Calculated properties

CuMo$_{2}$Al$_{3}$ [P4/mmm], biaxially strained by +2% in the (001) plane by PET-OMAD-S (machine-learned potential) -> volume 15.0 Å³ per atom
Ga$_{5}$InB$_{2}$N$_{8}$ [R3m] by PET-OMat-S (machine-learned potential) -> volume 10.8 Å³ per atom